Calculated properties

A Ga atom (bonded to 4 O; to 5 O without the defect; 2.98 Å from the defect) at interstitial H (charge -1; as a hydroxyl; nearest metals Ga at 2.3 Å, Ga at 2.4 Å, Ga at 3.0 Å, Ga at 3.0 Å and Ga at 3.1 Å) in low-density a-InGaZnO4 (ρ = 5.53 g/cm³) was studied in r²SCAN (remark: such values missed their lab check; a learned potential made the glass; metals trap two of the electrons, and in HSE06 such forms are almost never as stable as charge +1; includes a lasting rearrangement of the glass), where its NQCC C_Q for Ga-71 equals -26.4 MHz and its asymmetry η_Q of the quadrupole coupling tensor equals 0.03.